First-principles data

According to r2SCAN+U+rVV10, monoclinic Co2O3 (C2/m) has a bulk modulus of 97 GPa.

According to r²SCAN, orthorhombic Ir3Ca2Ge5 (Ibam) has a volume of 18 Å³/atom.

According to r²SCAN, Gd2S3-type Y2O3 (Pnma) has a shear modulus of 74 GPa and a Young's modulus of 193 GPa. As measured, Y2O3 (Ia-3) has a shear modulus of 67 GPa. As measured, Y2O3 (bixbyite, Ia-3) has a Young's modulus of 175 GPa.

At the r²SCAN level, the (100) surface of Cs2Sr2TiNb2O10 (Fmm2) shows an ionization energy of 2.8 eV.

According to r2SCAN+rVV10, monoclinic Ti4CrO11 (P21/m) has a net magnetic moment of 0.0 μB/atom.

At the r²SCAN level, orthorhombic Al2CaS4 (Fddd) shows a density of 2.41 g/cm³, an energy above competing phases of -47 meV/atom and a cohesive energy of 4.65 eV/atom.

According to r2SCAN+U+rVV10, a (010)-oriented orthorhombic AlNi2NaO6 surface (Pmm2) (treated as non-magnetic) (remark: may be polar) has a surface energy of 0.5 J/m2.

At the r²SCAN level, orthorhombic Ti7N8 (Cmmm) shows a volume of 10 Å³/atom.

At the r²SCAN level, Y2HfN3 (P-3m1) shows a density of 8.22 g/cm³, an energy above competing phases of 10 meV/atom, a cohesive energy of 6.80 eV/atom and a states at Fermi level of 0.18 per eV per atom.

According to the study of doping limits (r2SCAN+rVV10, against HSE06's band edges), SnGeTe2 (R3m) has a p-type doping limit above the valence-band top of -0.53 eV and a n-type doping limit below the conduction-band bottom of 0.61 eV.

At the r²SCAN level, a (001)-oriented tetragonal TaTi2Sr2KN6 surface (P4/nmm) shows a surface energy of 0.2 J/m2.

According to r²SCAN, the (100) surface of YPdCu4 (F-43m) has a work function of 4.4 eV.

According to the study of a defect (r2SCAN+rVV10, against HSE06's band edges), interstitial H in Al2SbAs (Pmm2) has a defect's formation energy in mid-gap, under the growth that favours it of 1.25 eV.

According to r²SCAN, triclinic Pd14NiCsBS2 (P1) has a bulk modulus of 70 GPa.

According to r²SCAN, tetragonal Ca2NF (I41/amd) has a volume of 15 Å³/atom.

At the r²SCAN level, a neutral aluminum vacancy (V_Al) in cubic Al32AsP31 (P-43m) shows a change of the net moment by a vacancy of 3 μB.

According to HSE, monoclinic Nb2Ta2AlLiO12 (C2/m) has a computed band gap of 4.2 eV.

According to r2SCAN+rVV10, AlGeSe (R-3m) has a density of 4.08 g/cm³, an energy above competing phases of 12 meV/atom and a cohesive energy of 4.08 eV/atom.

According to r2SCAN+rVV10, orthorhombic Hf8HgGa2C4Bi4 (Pmm2) has a formation energy of -0.7 eV/atom.

At the r²SCAN level, hexagonal Cr9S14 (P6/m) shows a volume of 24 Å³/atom.

According to a learned potential, harmonic, on a structure that the potential relaxed and DFT didn't, Zr30BeIn4CBi18 (P31m) (element: C) has a lowest optical phonon at Γ (negative if imaginary) by a learned potential of 41 cm⁻¹, a highest phonon at Γ without the LO shift by a learned potential of 489 cm⁻¹, a lowest phonon among the waves that double the cell (negative if imaginary) by a learned potential of 22 cm⁻¹, a most imaginary phonon (negative, or 0 if there is none) by a learned potential of 0 cm⁻¹, a top of the phonon spectrum by a learned potential of 489 cm⁻¹ and a mean phonon frequency by a learned potential of 146 cm⁻¹.

At the r2SCAN+rVV10, against HSE06's band edges level, a lithium-for-magnesium substitution (Li_Mg) in orthorhombic Mg3Cs2Te4 (Ibam) shows a defect's acceptor level, above the valence-band top of 0.82 eV, a defect's deepest level, from the nearer band edge of 0.82 eV, a peak energy of the acceptor's emission of 1.80 eV and a defect's classical barrier to capture of 1.04 eV.

According to G0W0@r2SCAN, monoclinic Re2Ta2CrO15 (C2) has a computed band gap by G0W0 of 2.80 eV.

At the HSE level, rhombohedral MoNa2O4 (R-3) shows a computed least direct gap of 6.20 eV and a computed band gap with spin-orbit coupling of 6.18 eV. Measurements on MoNa2O4 (Fd-3m) find an optical gap of 4.57 eV (absorption edge from [F(R)hv]^2 plot, UV-Vis diffuse reflectance).

At the r2SCANh level, trigonal NbCrInO7 (P-3) shows a volume of 14 Å³/atom.

At the r²SCAN level, MoReIr2 (Cmcm) shows a shear modulus of 229 GPa and a Young's modulus of 569 GPa.

At the r2SCAN+rVV10 level, monoclinic SnZnSbAs (Cc) shows a formation energy of -0.2 eV/atom.

At the HSE level, monoclinic Nb2TaRbO8 (P2/c) shows a computed band gap of 5.0 eV.

According to r²SCAN, monoclinic InSbO4 (P2/c) has a net magnetic moment of 0.0 μB/atom.

At the r2SCAN+rVV10 level, monoclinic In10Zn5MgLi2Te4Se18 (C2) shows a volume of 28 Å³/atom.

At the r²SCAN level, the (0001) surface of Ca5Ta4O15 (P321) shows an ionization energy of 5.8 eV.

At the r²SCAN level, AcGaO3 (R-3c) shows a formation energy of -3.0 eV/atom.